DFT results

1. low quartz (silicon dioxide), B_Si-As_Si, charge 0, atom: B with 4 O at 1.42 to 1.71 Å, part of the defect: r2SCAN ΔSCF (remark: such values missed their lab check, which had only other elements) B 1s core-level shift with respect to B_Si in the -1 charge state 1.33 eV, initial-state component of the B 1s XPS chemical shift, referenced to boron substituting for silicon in the -1 charge state 1.43 eV, final-state contribution to the B 1s core-level shift relative to B on the Si site in charge state -1 -0.10 eV
2. BN in F-43m, O on N's site, charge -1, atom: B with 3 N at 1.53 Å and 1 B at 1.64 Å, 2.3 Å from the defect: HSE06 ΔSCF on r2SCAN geometries (remark: such values missed their lab check, which had only other elements) B 1s XPS chemical shift relative to the defect-free host -3.06 eV
3. diamond cubic silicon in No. 227, Ni_i-B_Si, charge -1, atom: B with 1 Ni at 2.02 Å and 4 Si at 2.03 to 2.14 Å, part of the defect: PBEsol ΔSCF on r2SCAN geometries (remark: such values missed their lab check, which had only other elements; one k-point can split like atoms by about 0.3 eV) B 1s core-level shift with respect to B_Si in the -1 charge state 0.23 eV
4. W(110) (clean surface), B atom (in BH3; bonded to 3 H, and to 3 W of the surface) of reacted B2H6 (split into BH3 (on W), BH2 (on W) and H (on W)), surface concentration Γ = 0.88 nm⁻²: PBEsol ΔSCF on r2SCAN+rVV10 geometries (remark: not checked against measurements; other products may be lower) B 1s core-level shift relative to B bonded to 4 H and one B in gas-phase B2H6 after adding the work function of the adsorbate-free surface -2.92 eV
5. diamond-cubic Ge in Fd-3m, As on Ge's site next to B on Ge's site, at the measured lattice, charge 0, atom: B with 3 Ge at 2.15 Å and 1 As at 2.18 Å, part of the defect: r2SCAN ΔSCF (remark: such values missed their lab check, which had only other elements; one k-point can split like atoms by about 0.3 eV) B 1s core-level shift with respect to B_Ge in the -1 charge state 0.65 eV, initial-state component of the B 1s XPS chemical shift, referenced to boron substituting for germanium in the -1 charge state 0.64 eV, final-state contribution to the B 1s core-level shift relative to B on the Ge site in charge state -1 0.01 eV
6. a-Si3N4 with 4.3 NH2 sites and 4.3 NH sites per nm² of surface, B atom (in B2H6; bonded to 4 H) of reacted B2H6 (rearranged), surface concentration Γ = 0.86 nm⁻²: PBEsol ΔSCF on r2SCAN+rVV10 geometries (remark: not checked against measurements; one small patch, and a learned potential made the glass; the surface is metastable, as it has a lower form; other products may be lower) ΔBE(B 1s) vs. B bonded to 4 H and B in B2H6(g) -4.47 eV
7. 4H-SiC in P63mc, B on Si's site next to F on C's site, 4H polytype, charge +2, on the Si site with 4 C at 1.88 to 1.89 Å and the C site with 4 Si at 1.88 to 1.90 Å, atom: B with 3 C at 1.63 to 1.64 Å, part of the defect: PBEsol ΔSCF on r2SCAN geometries (remark: such values missed their lab check, which had only other elements) B 1s core-level shift with respect to B_Si in the -1 charge state 1.44 eV
8. cubic boron arsenide in No. 216, Ge_B center, charge +1, atom: B with 4 As at 2.05 to 2.08 Å, 3.4 Å from the defect: PBEsol ΔSCF on r2SCAN geometries (remark: such values missed their lab check, which had only other elements) B 1s XPS chemical shift relative to the defect-free host 0.43 eV
9. Cu(111) (clean surface), B atom (bonded to 3 H, and to 3 Cu of the surface) of intact adsorbed BH3, surface concentration Γ = 1.14 nm⁻²: r2SCAN ΔSCF on r2SCAN+rVV10 geometries (remark: not checked against measurements) B 1s binding energy shift relative to B bonded to 3 H in gas-phase BH3, with the work function of the adsorbate-free surface added -5.21 eV, B 1s binding-energy shift excluding final-state relaxation, with the pre-adsorption surface work function added (reference: B bonded to 3 H in gas-phase BH3) 0.03 eV, screening contribution to the B 1s binding energy shift with respect to B bound to 3 H in gaseous BH3, with the work function of the adsorbate-free surface added -5.24 eV
10. Ir(111)-(2×2) with 0.25 ML of O in fcc sites, B atom (in B2H4; bonded to 2 H and B, and to O and Ir of the surface) of reacted B2H6 (split into B2H4 (on Ir and O) and 2 × H (on Ir)), surface concentration Γ = 0.98 nm⁻²: RPBE ΔSCF on r2SCAN+rVV10 geometries (remark: not checked against measurements; other products may be lower) B 1s core-level shift relative to B bonded to 4 H and one B in gas-phase B2H6 after adding the work function of the adsorbate-free surface -1.42 eV
11. w-aluminum nitride, O_N-B_Al, charge +1, atom: B with 3 N at 1.53 Å, part of the defect: HSE06 ΔSCF on r2SCAN geometries (remark: such values missed their lab check, which had only other elements) B 1s core-level shift with respect to B_Al in the 0 charge state 0.75 eV
12. Co(0001) (clean surface), B atom (in B2H5; bonded to 3 H and B, and to 3 Co of the surface; one of 2 alike) of reacted B2H6 (split into B2H5 (on Co) and H (on Co)), surface concentration Γ = 1.19 nm⁻²: RPBE ΔSCF on r2SCAN+rVV10 geometries (remark: not checked against measurements; other products may be lower) B 1s core-level shift relative to B bonded to 4 H and one B in gas-phase B2H6 after adding the work function of the adsorbate-free surface -3.32 eV
13. clean (001) face of TiSi2 in the C54 structure, B atom (bonded to 3 Cl, and to Si of the surface) of intact adsorbed BCl3, surface concentration Γ = 0.64 nm⁻²: RPBE ΔSCF on r2SCAN+rVV10 geometries (remark: not checked against measurements; the thin slab distorts; the surface is metastable, as it has a lower form) B 1s binding energy shift relative to B bonded to 3 Cl in gas-phase BCl3, with the work function of the adsorbate-free surface added -4.56 eV
14. clean NiSi(010) (Pnma setting, b the shortest axis), B atom (bonded to 4 H and B) of intact adsorbed B2H6, surface concentration Γ = 0.89 nm⁻²: PBEsol ΔSCF on r2SCAN+rVV10 geometries (remark: not checked against measurements; the thin slab distorts; the surface is metastable, as it has a lower form; at best metastable, as a reacted form is lower; a bond of the surface opens) B 1s core-level shift relative to B bonded to 4 H and one B in gas-phase B2H6 after adding the work function of the adsorbate-free surface -3.06 eV
15. amorphous HfO2 with a surface OH density of 6.7 nm⁻², B atom (bonded to 3 Cl, and to O of the surface) of intact adsorbed BCl3, surface concentration Γ = 0.84 nm⁻²: r2SCAN ΔSCF on r2SCAN+rVV10 geometries (remark: not checked against measurements; one small patch, and a learned potential made the glass; a bond of the surface opens) shift in B 1s core ionisation energy relative to boron attached to 3 Cl in BCl3 gas -2.57 eV, B 1s XPS shift due to initial-state effects, relative to B with 3 bonded Cl neighbors in BCl3 vapor -1.26 eV, final-state effect on the B 1s core-electron binding energy shift from B bonded to 3 Cl in gaseous BCl3 -1.31 eV
16. amorphous Al2O3 with a surface OH density of 7.2 nm⁻², B atom (bonded to 3 F, and to O of the surface) of intact adsorbed BF3, surface concentration Γ = 0.90 nm⁻²: HSE06 ΔSCF on r2SCAN+rVV10 geometries (remark: not checked against measurements; one small patch, and a learned potential made the glass; the surface is metastable, as it has a lower form; a bond of the surface opens) shift in B 1s core ionisation energy relative to boron attached to 3 F in BF3 gas -3.28 eV
17. zinc-blende SiGe in F-43m, B on Si's site next to interstitial O, an ordered alloy, charge -1, atom: B with 4 Ge at 2.09 to 2.15 Å, part of the defect: r2SCAN ΔSCF (remark: such values missed their lab check, which had only other elements; one k-point can split like atoms by about 0.3 eV) B 1s core-level shift with respect to B_Ge in the -1 charge state 0.33 eV, initial-state component of the B 1s XPS chemical shift, referenced to boron substituting for germanium in the -1 charge state 0.51 eV, final-state contribution to the B 1s core-level shift relative to B on the Ge site in charge state -1 -0.18 eV
18. O(2×1)/Mo(110) with threefold-hollow adsorption at θ_O = 0.5, B atom (in BH3; bonded to 3 H, and to O and Mo of the surface) of reacted B2H6 (split into B2H5 (on Mo and O) and H (on Mo)), surface concentration Γ = 0.89 nm⁻²: PBEsol ΔSCF on r2SCAN+rVV10 geometries (remark: not checked against measurements; other products may be lower) B 1s core-level shift relative to B bonded to 4 H and one B in gas-phase B2H6 after adding the work function of the adsorbate-free surface -1.80 eV
19. disilicon dinitride oxide in No. 36, P_Si-B_Si, charge 0, atom: B with 3 N at 1.48 to 1.49 Å, part of the defect: HSE06 ΔSCF on r2SCAN geometries (remark: such values missed their lab check, which had only other elements) B 1s core-level shift with respect to B_Si in the -1 charge state 0.36 eV
20. pristine RuAl(110), B atom (bonded to 3 Cl) of intact adsorbed BCl3, surface concentration Γ = 1.00 nm⁻²: PBEsol ΔSCF on r2SCAN+rVV10 geometries (remark: not checked against measurements; at best metastable, as a reacted form is lower) B 1s binding energy shift relative to B bonded to 3 Cl in gas-phase BCl3, with the work function of the adsorbate-free surface added -3.46 eV
21. zinc-blende GaAs in F-43m, B on Ga's site next to O on As's site, charge -1, atom: B with 1 O at 1.31 Å and 2 As at 2.13 Å, part of the defect: r2SCAN ΔSCF (remark: such values missed their lab check, which had only other elements; one k-point can split like atoms by about 0.3 eV) B 1s core-level shift with respect to B_Ga in the 0 charge state 0.35 eV, initial-state component of the B 1s XPS chemical shift, referenced to boron substituting for gallium in the 0 charge state -0.35 eV, final-state contribution to the B 1s core-level shift relative to B on the Ga site in charge state 0 0.70 eV